gas-phase reaction InCl(OiPr)2 → InCl(OiPr) + OiPr by a collision-limit estimate on CCSD(T)//PBE0-D3(BJ) (remark: not checked against measurements) → log10 of an upper bound on the high-pressure rate constant in s⁻¹ (200 °C) -13.6, log10 of an upper bound on the high-pressure rate constant in s⁻¹ (300 °C) -7.7, log10 of an upper bound on the high-pressure rate constant in s⁻¹ (400 °C) -3.5
gas-phase reaction NbF5(NMe3) → NbF5 + NMe3 by a collision-limit estimate on r²SCAN-D4//PBE0-D3(BJ) (remark: not checked against measurements) → log10 of an upper bound on the high-pressure rate constant in s⁻¹ (200 °C) 5.0, log10 of an upper bound on the high-pressure rate constant in s⁻¹ (300 °C) 7.2, log10 of an upper bound on the high-pressure rate constant in s⁻¹ (400 °C) 8.8
gas-phase reaction [CaF2]2 → 2 CaF2 by a collision-limit estimate on r²SCAN-D4//PBE0-D3(BJ) (remark: not checked against measurements) → log10 of an upper bound on the high-pressure rate constant in s⁻¹ (200 °C) -11.3, log10 of an upper bound on the high-pressure rate constant in s⁻¹ (300 °C) -6.2, log10 of an upper bound on the high-pressure rate constant in s⁻¹ (400 °C) -2.6
gas-phase reaction ZnEtCl → ZnCl + Et by a collision-limit estimate on r²SCAN-D4//PBE0-D3(BJ) (remark: not checked against measurements) → log10 of an upper bound on the high-pressure rate constant in s⁻¹ (200 °C) -10.7, log10 of an upper bound on the high-pressure rate constant in s⁻¹ (300 °C) -5.5, log10 of an upper bound on the high-pressure rate constant in s⁻¹ (400 °C) -1.9
gas-phase reaction Cu(acac)(SMe2) → Cu(acac) + Me2S, acac: acetylacetonato by a collision-limit estimate on ωB97M(2)//PBE0-D3(BJ) (remark: not checked against measurements) → log10 of an upper bound on the high-pressure rate constant in s⁻¹ (200 °C) 2.7, log10 of an upper bound on the high-pressure rate constant in s⁻¹ (300 °C) 5.3, log10 of an upper bound on the high-pressure rate constant in s⁻¹ (400 °C) 7.2
gas-phase reaction [AlEtCl2]2 → 2 AlEtCl2 by a collision-limit estimate on PBE0-D3(BJ) (remark: not checked against measurements) → log10 of an upper bound on the high-pressure rate constant in s⁻¹ (200 °C) 4.9, log10 of an upper bound on the high-pressure rate constant in s⁻¹ (300 °C) 7.5, log10 of an upper bound on the high-pressure rate constant in s⁻¹ (400 °C) 9.4
gas-phase reaction GaF(OH)2 → Ga(OH)2 + F by a collision-limit estimate on ωB97M-V//PBE0-D3(BJ) (remark: not checked against measurements) → log10 of an upper bound on the high-pressure rate constant in s⁻¹ (200 °C) -39.8, log10 of an upper bound on the high-pressure rate constant in s⁻¹ (300 °C) -29.9, log10 of an upper bound on the high-pressure rate constant in s⁻¹ (400 °C) -22.9
gas-phase reaction RhH(PF3)4 → RhH(PF3)3 + PF3 by a collision-limit estimate on ωB97M(2)//PBE0-D3(BJ) (remark: not checked against measurements) → log10 of an upper bound on the high-pressure rate constant in s⁻¹ (200 °C) 5.2, log10 of an upper bound on the high-pressure rate constant in s⁻¹ (300 °C) 7.9, log10 of an upper bound on the high-pressure rate constant in s⁻¹ (400 °C) 9.8
the gas-phase reaction [Au(Me-amd)]2 → 2 Au(Me-amd), Me-amd: N,N'-dimethylacetamidinato by a collision-limit estimate on PBE0-D3(BJ) (remark: not checked against measurements) → log10 of an upper bound on the high-pressure rate constant in s⁻¹ (200 °C) -30.5, log10 of an upper bound on the high-pressure rate constant in s⁻¹ (300 °C) -21.5, log10 of an upper bound on the high-pressure rate constant in s⁻¹ (400 °C) -15.1
gas-phase reaction HfCpEt3 → HfCpEt2 + Et by a collision-limit estimate on PBE0-D3(BJ) (remark: not checked against measurements) → log10 of an upper bound on the high-pressure rate constant in s⁻¹ (200 °C) -12.5, log10 of an upper bound on the high-pressure rate constant in s⁻¹ (300 °C) -6.9, log10 of an upper bound on the high-pressure rate constant in s⁻¹ (400 °C) -2.9
gas-phase reaction GaCl2(OCH2CF3) → GaCl2 + OCH2CF3 by a collision-limit estimate on PBE0-D3(BJ) (remark: not checked against measurements) → log10 of an upper bound on the high-pressure rate constant in s⁻¹ (200 °C) -18.4, log10 of an upper bound on the high-pressure rate constant in s⁻¹ (300 °C) -11.7, log10 of an upper bound on the high-pressure rate constant in s⁻¹ (400 °C) -7.0
gas-phase reaction CoI → Co + I by a collision-limit estimate on ωB97M-V//PBE0-D3(BJ) (remark: not checked against measurements; spin-orbit coupling is treated only roughly) → log10 of an upper bound on the high-pressure rate constant in s⁻¹ (200 °C) -10.7, log10 of an upper bound on the high-pressure rate constant in s⁻¹ (300 °C) -6.2, log10 of an upper bound on the high-pressure rate constant in s⁻¹ (400 °C) -3.1
gas-phase reaction SnCl2(OH2) → SnCl2 + H2O by a collision-limit estimate on CCSD(T)//PBE0-D3(BJ) (remark: not checked against measurements) → log10 of an upper bound on the high-pressure rate constant in s⁻¹ (200 °C) 10.3, log10 of an upper bound on the high-pressure rate constant in s⁻¹ (300 °C) 11.4, log10 of an upper bound on the high-pressure rate constant in s⁻¹ (400 °C) 12.2
gas-phase reaction AlH2(NH2) → AlH(NH2) + H by a collision-limit estimate on ωB97M-V//PBE0-D3(BJ) (remark: not checked against measurements) → log10 of an upper bound on the high-pressure rate constant in s⁻¹ (200 °C) -23.6, log10 of an upper bound on the high-pressure rate constant in s⁻¹ (300 °C) -16.5, log10 of an upper bound on the high-pressure rate constant in s⁻¹ (400 °C) -11.5
the gas-phase reaction CH3Cl → CH3 + Cl by a collision-limit estimate on ωB97M(2)//PBE0-D3(BJ) (remark: not checked against measurements) → log10 of an upper bound on the high-pressure rate constant in s⁻¹ (200 °C) -22.0, log10 of an upper bound on the high-pressure rate constant in s⁻¹ (300 °C) -15.3, log10 of an upper bound on the high-pressure rate constant in s⁻¹ (400 °C) -10.5
the gas-phase reaction TeHF → TeH + F by a collision-limit estimate on CCSD(T)//PBE0-D3(BJ) (remark: not checked against measurements; spin-orbit coupling is treated only roughly) → log10 of an upper bound on the high-pressure rate constant in s⁻¹ (200 °C) -20.2, log10 of an upper bound on the high-pressure rate constant in s⁻¹ (300 °C) -13.9, log10 of an upper bound on the high-pressure rate constant in s⁻¹ (400 °C) -9.5